First-principles data

MoNiP8 (P-31c), r2SCAN structure by PBEsol + Boltzmann transport with a constant mean free path (remark: not checked against measurements) => transverse orbital magnetoresistance Δρ/ρ (averaged over three axes, with field times mean free path at 100 T nm) 3.8 %, transverse orbital magnetoresistance Δρ/ρ (averaged over three axes, with field times mean free path at 1000 T nm) 100 %, longitudinal orbital magnetoresistance Δρ/ρ (averaged over three axes, with field times mean free path at 100 T nm) 1.6 %, longitudinal orbital magnetoresistance Δρ/ρ (averaged over three axes, with field times mean free path at 1000 T nm) 28 %
F2 on Si0.5Ge0.5(100)-(2×1):H, one H on every dimer atom, coverage 0.82 per nm², reacted: split into 2 × F (on Si), 1 F-F bond opened by ωB97M-V//r2SCAN+rVV10 (remark: not checked against measurements; one random arrangement of the alloy) => reactive adsorption energy from the gas (negative if exothermic) -8.28 eV
a shorted capacitor of wurtzite AlN (0001) between Ni(111) electrodes, 8 cation planes thick, fcc Ni strained to fit the film, abrupt single-domain model by r2SCAN+rVV10 (remark: this method missed its lab check; includes any change in the interface's bonding) => change in the electron barrier on polarization switching (pointing away from the electrode minus toward it) -0.23 eV, change in the electron barrier on polarization switching (pointing away from the electrode minus toward it, scaled to a thick film) -0.23 eV, effective screening length -0.008 Å
Si, In substitutional (In_Si), ground-state structure at each charge state q by r2SCAN => lowest principal value of the elastic dipole (positive if it expands the crystal) (charge 0) 2.1 eV, middle principal value of the elastic dipole (positive if it expands the crystal) (charge 0) 9.6 eV, highest principal value of the elastic dipole (positive if it expands the crystal) (charge 0) 9.6 eV